Simulation summary

* Pb2CrF7 (P21/c): r²SCAN+U m<sub>e</sub>* along b 2.3 m0, electron effective mass along a direction 8° from [100] 3.6 m0, m<sub>e</sub>* (8° from c*) 8.4 m0
* KIn4 (I4/mmm): r2SCAN closest In–In contact distance 2.86 Å, nearest-neighbour bond length d(K–In) 3.71 Å
* Co2Te3Se (C2/m): HSE06 computed E<sub>gap</sub> with SO coupling 0.00 eV
* Mg<sub>3</sub>TiPt<sub>12</sub> (P4/mmm, tetragonal): r2SCAN D(E<sub>F</sub>) 0.76 per eV per atom